Calculated properties

## H-covered Si(110) surface, apart from the reacting sites, reaction AsH2C(CH3)3(g) → AsHC(CH3)3* + H* (dissociative adsorption) at two bonded surface atoms (bare Si and bare Si), slab model with a 1.25 nm² lateral cell
HSE06-D3(BJ)//r²SCAN+rVV10 with a ωB97M-V cluster correction results
remark: not checked against measurements
E_ads of the unreacted molecule (negative = bound): -1.34 eV
energy change on going from the separated reactants to the product: -2.34 eV

## (0001)-oriented α-quartz (SiO2) with 9.7 × 10¹⁴ geminal surface hydroxyls per cm², etch step (*O)2SiF2 + H2S(g) → (*O)SiF2(SH) + *OH (H2S breaking the Si-O back bond), simulation box with 1.44 nm² in-plane area
HSE06-D3(BJ)//r²SCAN+rVV10 results
remark: not checked against measurements
adsorption energy ΔE_ads of the unreacted species (more negative = more strongly bound): -0.52 eV
E_rxn (product minus isolated reactants): 0.39 eV